Simulation summary

When the reaction Mo(CH2CHCH2)Cp(CO)2* → Mo(CH2CHCH)Cp(CO)2* + H* on Mo(110) precovered with 1.7 (Cp) per nm² (1.75 nm² cell) is calculated with harmonic transition-state theory on optB88-vdW//rev-vdW-DF2 (remark: the same calculation in rev-vdW-DF2 missed its lab check on clean surfaces' barriers; an adsorbed state may be short-lived; no saddle, as the path falls straight to the products; may be too fast, as any rise to the separated fragments isn't counted), the log10 of the forward rate constant in s⁻¹ at 200 °C is 12.2, the log10 of the forward rate constant in s⁻¹ at 300 °C is 12.4 and the log10 of the forward rate constant in s⁻¹ at 400 °C is 12.6.
We ran harmonic transition-state theory on optB88-vdW//rev-vdW-DF2 on the surface reaction SiH3CH2CHCH2* → SiH2CH2CHCH2* + H* on the Si-terminated PtSi(011) surface (axes b < a < c) (remark: the same calculation in rev-vdW-DF2 missed its lab check on barriers; the saddle has no imaginary mode on a rigid slab; the barrier may be too low, as DFT didn't follow the whole path) and found that its log10 of the forward rate constant in s⁻¹ at 200 °C is 6.9, its log10 of the forward rate constant in s⁻¹ at 300 °C is 7.7, its log10 of the forward rate constant in s⁻¹ at 400 °C is 8.2, its log10 of the reverse rate constant in s⁻¹ at 300 °C, per site at unit coverages is 1.2 and its log10 of the probability of reaction per surface impingement from the gas at 300 °C is 0.0.
When CH3CH2I(ads) → CH3CHI(ads) + H(ads) on the Cu(111) surface is calculated with harmonic transition-state theory on RPBE//rev-vdW-DF2 (remark: the reactant is unbound in this method, so this means little), the log10 of the forward rate constant in s⁻¹ at 200 °C is -5.0, the log10 of the forward rate constant in s⁻¹ at 300 °C is -2.0 and the log10 of the forward rate constant in s⁻¹ at 400 °C is 0.2.
When the reaction Si3H8(a) → SiH3SiH2SiH2(a) + H(a) on RhSi(011) in the MnP structure with Si termination (axes b < a < c) is calculated with harmonic transition-state theory on optB88-vdW//rev-vdW-DF2 (remark: the same calculation in rev-vdW-DF2 missed its lab check on barriers; it probably has a faster way to split; no saddle, as the path falls straight to the products), the log10 of the forward rate constant in s⁻¹ at 200 °C is 13.0, the log10 of the forward rate constant in s⁻¹ at 300 °C is 13.1, the log10 of the forward rate constant in s⁻¹ at 400 °C is 13.1, the log10 of the reverse rate constant in s⁻¹ at 300 °C, per site at unit coverages is 3.4 and the log10 of the probability of reaction per surface impingement from the gas at 300 °C is 0.0.
We ran harmonic transition-state theory on optB88-vdW//rev-vdW-DF2 on the elementary step CH2NCH2CH2N* → CHNCH2CH2N* + H* at the Al/Ni-terminated (110) surface of NiAl (remark: the same calculation in rev-vdW-DF2 missed its lab check on barriers) and found that its log10 of the forward rate constant in s⁻¹ at 200 °C is 5.6, its log10 of the forward rate constant in s⁻¹ at 300 °C is 7.0, its log10 of the forward rate constant in s⁻¹ at 400 °C is 8.0 and its log10 of the reverse rate constant in s⁻¹ at 300 °C, per site at unit coverages is 6.2.
When the reaction cyclo[C(C(CH)(CH3))CCHC(CH3)(O)CHCH]* → cyclo[C(C(C)(CH3))CCHC(CH3)(O)CHCH]* + H* on Ru(10-11) is calculated with harmonic transition-state theory on RPBE//rev-vdW-DF2, the log10 of the forward rate constant in s⁻¹ at 200 °C is 7.7, the log10 of the forward rate constant in s⁻¹ at 300 °C is 8.7, the log10 of the forward rate constant in s⁻¹ at 400 °C is 9.4 and the log10 of the reverse rate constant in s⁻¹ at 300 °C, per site at unit coverages is 7.2.
When the reaction MoF* → Mo* + F* on Si-terminated tetragonal MoSi2(112) precovered with 12.1 F per nm² (1.24 nm² cell) is calculated with harmonic transition-state theory on rev-vdW-DF2 (remark: this method missed its lab check on clean surfaces' barriers; the surface itself rearranges; the barrier may be too high, as the path starts above the reactants' lowest state; the layer rearranges into a higher form than its reference, and a lower one may exist; may include a further rebuilding of the surface; may be too fast, as any rise to the separated fragments isn't counted), the log10 of the forward rate constant in s⁻¹ at 200 °C is -15.8, the log10 of the forward rate constant in s⁻¹ at 300 °C is -10.9 and the log10 of the forward rate constant in s⁻¹ at 400 °C is -7.5.
We ran harmonic transition-state theory on optB88-vdW//rev-vdW-DF2 on the reaction SiHOCH(CH2N(CH3)2)(CH3)* → dmap* + SiH* on Ni/Si-terminated NiSi(111) (dmap: 1-dimethylamino-2-propoxide) (remark: the same calculation in rev-vdW-DF2 missed its lab check on barriers; the surface itself rearranges; the saddle has no imaginary mode on a rigid slab; the barrier may be too low, as DFT didn't follow the whole path) and found that its log10 of the forward rate constant in s⁻¹ at 200 °C is 12.5, its log10 of the forward rate constant in s⁻¹ at 300 °C is 12.5 and its log10 of the forward rate constant in s⁻¹ at 400 °C is 12.5.
When *CH3CH2C(O)CHCHCHCH + *O → *CH3CHC(O)CHCHCHCH + *OH on Rh(111) is calculated with harmonic transition-state theory on optB88-vdW//rev-vdW-DF2 (remark: the same calculation in rev-vdW-DF2 missed its lab check on barriers; the barrier may be too low, as DFT didn't follow the whole path), the log10 of the forward rate constant in site⁻¹ s⁻¹ at 200 °C and unit coverages is 4.5, the log10 of the forward rate constant in site⁻¹ s⁻¹ at 300 °C and unit coverages is 5.9, the log10 of the forward rate constant in site⁻¹ s⁻¹ at 400 °C and unit coverages is 6.9 and the log10 of the reverse rate constant in s⁻¹ at 300 °C, per site at unit coverages is 4.9.
We ran harmonic transition-state theory on rev-vdW-DF2 on the reaction Sc(CH3NC(CH3)NCH2)Cp2* → ScCp2* + CH3NC(CH3)NCH2* on Al/Sc-terminated Al3Sc(111) (remark: this method missed its lab check on barriers; the barrier may be far too high, as the path may not begin at the reactant's lowest pose) and found that its log10 of the forward rate constant in s⁻¹ at 200 °C is 6.4, its log10 of the forward rate constant in s⁻¹ at 300 °C is 7.2, its log10 of the forward rate constant in s⁻¹ at 400 °C is 7.8 and its log10 of the reverse rate constant in s⁻¹ at 300 °C, per site at unit coverages is 3.0.
When the surface reaction MoNF2(ads) → MoNF(ads) + F(ads) on the Mo/N-terminated (001) plane of β-Mo2N is calculated with harmonic transition-state theory on rev-vdW-DF2 (remark: this method missed its lab check on barriers), the log10 of the forward rate constant in s⁻¹ at 200 °C is 7.3, the log10 of the forward rate constant in s⁻¹ at 300 °C is 8.4, the log10 of the forward rate constant in s⁻¹ at 400 °C is 9.1 and the log10 of the reverse rate constant in s⁻¹ at 300 °C, per site at unit coverages is 7.4.
When dissociation of adsorbed SiF4 into adsorbed SiF3 and an adsorbed F atom on Ni-terminated δ-Ni2Si(100) (axes b < a < c) is calculated with harmonic transition-state theory on optB88-vdW//rev-vdW-DF2 (remark: the same calculation in rev-vdW-DF2 missed its lab check on barriers), the log10 of the forward rate constant in s⁻¹ at 200 °C is 2.2, the log10 of the forward rate constant in s⁻¹ at 300 °C is 3.9, the log10 of the forward rate constant in s⁻¹ at 400 °C is 5.1, the log10 of the reverse rate constant in s⁻¹ at 300 °C, per site at unit coverages is 2.9 and the log10 of the probability of reaction per surface impingement from the gas at 300 °C is -8.3.
When the reaction SiBrCl3* → SiBrCl2* + Cl* on Si-terminated C49-TiSi2(021) (axes a < c < b) is calculated with harmonic transition-state theory on rev-vdW-DF2 (remark: this method missed its lab check on barriers), the log10 of the forward rate constant in s⁻¹ at 200 °C is 6.5, the log10 of the forward rate constant in s⁻¹ at 300 °C is 7.6, the log10 of the forward rate constant in s⁻¹ at 400 °C is 8.3, the log10 of the reverse rate constant in s⁻¹ at 300 °C, per site at unit coverages is -3.1 and the log10 of the probability of reaction per surface impingement from the gas at 300 °C is -6.0.
When the reaction Ti(C6H6)* → Ti(cyclo[CCHCHCHCHCH])* + H* on N/Ti-terminated TiN(100) is calculated with harmonic transition-state theory on r²SCAN+rVV10//rev-vdW-DF2 (remark: the same calculation in rev-vdW-DF2 missed its lab check on barriers), the log10 of the forward rate constant in s⁻¹ at 200 °C is -2.5, the log10 of the forward rate constant in s⁻¹ at 300 °C is 0.1, the log10 of the forward rate constant in s⁻¹ at 400 °C is 1.9 and the log10 of the reverse rate constant in s⁻¹ at 300 °C, per site at unit coverages is 6.9.
When the reaction SiF3CH3* → CH3* + SiF3* on Ru/Si-terminated CsCl-type RuSi(110) is calculated with harmonic transition-state theory on RPBE//rev-vdW-DF2 (remark: DFT didn't follow the whole path; the reactant is unbound in this method, so this means little), the log10 of the forward rate constant in s⁻¹ at 200 °C is -7.4, the log10 of the forward rate constant in s⁻¹ at 300 °C is -4.2 and the log10 of the forward rate constant in s⁻¹ at 400 °C is -2.0.
We ran harmonic transition-state theory on optB88-vdW//rev-vdW-DF2 on the elementary step CH2N* → CH2* + N* at the Al/Ir-terminated (110) surface of IrAl (remark: the same calculation in rev-vdW-DF2 missed its lab check on barriers) and found that its log10 of the forward rate constant in s⁻¹ at 200 °C is -7.2, its log10 of the forward rate constant in s⁻¹ at 300 °C is -3.6, its log10 of the forward rate constant in s⁻¹ at 400 °C is -1.1 and its log10 of the reverse rate constant in s⁻¹ at 300 °C, per site at unit coverages is 2.4.